Computed values

Q: What does TM give for a Cd-for-In substitution (Cd_In) (site 2 of 3) in In5Se6 in C2/m (1 of 15 replaced) (remark: doubtful: it includes the strain energy of another functional's geometry)?
A: The energy of substitution is -0.16 eV.

Task: estimate the SevenNet-l3i5 (machine-learned potential) result for an YAg2Al(110) slab in Fm-3m (9.5-Å-thick slab).
Answer: E_surf 0.87 J/m²

Q: What does DFT-r2SCAN give for RbKCuAs in Ama2?
A: The bulk modulus B_0 is 22 GPa.

Task: estimate the SOGGA result for the (110) surface of SrV3O8 in C2/m (4.7 Å film) (remark: doubtful: it includes the strain energy of another functional's geometry).
Answer: E_surf 0.40 J/m²